| crystal | symmetry | method | calculated lowest direct bandgap [eV] | measured |
|---|---|---|---|---|
| β-Si3N4 | P63/m | DFT (LDA) | 4.250 | Si3N4 (γ, spinel, Fd-3m): band gap = 5.05 eV (direct) |
| monoclinic Zn6SSe5 | Cm, monoclinic | vdW-DF-cx+U | 1.442 | - |